First-principles data

When Ir_{Zn} in ZnO (zinc oxide) (net spin 2 μB at charge +1 and 3 μB at charge 0) is calculated with DD-r2SCAN (remark: a lower electronic state was found; from an extrapolated curve; such values missed their lab check), the relaxation energy in charge state 0, from the equilibrium geometry of charge state +1 is 2.25 eV.
When V_O in a-Ga-Sn-Zn-O (Ga:Sn:Zn = 1:2:4) (mean over sites, Fermi level at the conduction band minimum, against ½O2) is calculated with HSE (remark: a learned potential made the glass; not checked against measurements; some of its traps are shallow in r2SCAN, and may ionise in a larger cell), the formation energy in charge state 0 is 3.37 eV.
When the band of the umbrella of CH3 bonded to Al and Hf (one mode per cell) at the reacting site after the step O-H* + AlMe3 → O-AlMe2* + CH4 on hydroxylated m-HfO2(-111) with 2.3 terminal and 2.3 bridging OH groups per nm² (1.3 nm² cell) is calculated with r2SCAN+rVV10 (remark: such values missed their lab check in r2SCAN+rVV10; the product may have lower forms), the harmonic vibrational frequency is 1260 1/cm and the harmonic wavenumber after deuteration (H → D) is 965 1/cm.
When a surface Mo atom (bonded to 10 Mo, and to O and C of the adsorbate; level with the adsorbate-free surface's top heavy atom; one of 3 alike) beside intact adsorbed Cr(CO)6 on bare Mo(110) surface (coverage 0.89 per nm²) is calculated with r2SCAN ΔSCF on r2SCAN+rVV10 geometries (remark: its lab check passed, but had no case like this), the Mo 3d5/2 binding energy (referenced to the Fermi level, calibrated to one measured line) is 227.86 eV, the Mo 3d5/2 binding energy shift relative to the substrate peak is -0.03 eV, the Mo 3d5/2 CLS in the initial-state approximation, relative to the substrate peak is 0.05 eV and the Mo 3d5/2 final-state shift vs. the substrate line is -0.08 eV.